1. KAlP4O12 [C2/m], electrons: r²SCAN+SOC Seebeck coefficient at 900 K and a carrier concentration of 1e+18 cm⁻³ -560 μV K⁻¹, Seebeck coefficient at 900 K and a carrier concentration of 1e+19 cm⁻³ -363 μV K⁻¹, Seebeck coefficient at 900 K and a carrier concentration of 1e+20 cm⁻³ -177 μV K⁻¹
2. Ba2MgO3 [C2/c], holes: r²SCAN+SOC Seebeck coefficient at 900 K and a carrier concentration of 1e+18 cm⁻³ 855 μV K⁻¹, Seebeck coefficient at 900 K and a carrier concentration of 1e+19 cm⁻³ 657 μV K⁻¹, Seebeck coefficient at 900 K and a carrier concentration of 1e+20 cm⁻³ 459 μV K⁻¹, Seebeck coefficient at 900 K and a carrier concentration of 1e+21 cm⁻³ 264 μV K⁻¹
3. benitoite-type barium zirconium trisilicate, electrons: r²SCAN+SOC Seebeck coefficient at 900 K and a carrier concentration of 1e+18 cm⁻³ -770 μV K⁻¹, Seebeck coefficient at 900 K and a carrier concentration of 1e+19 cm⁻³ -571 μV K⁻¹, Seebeck coefficient at 900 K and a carrier concentration of 1e+20 cm⁻³ -373 μV K⁻¹, Seebeck coefficient at 900 K and a carrier concentration of 1e+21 cm⁻³ -173 μV K⁻¹
4. pyrite-type ZnSe2 [Pa-3], electrons: HSE06+SOC Seebeck coefficient at 900 K and a carrier concentration of 1e+18 cm⁻³ -710 μV K⁻¹, Seebeck coefficient at 900 K and a carrier concentration of 1e+19 cm⁻³ -512 μV K⁻¹, Seebeck coefficient at 900 K and a carrier concentration of 1e+20 cm⁻³ -316 μV K⁻¹, Seebeck coefficient at 900 K and a carrier concentration of 1e+21 cm⁻³ -136 μV K⁻¹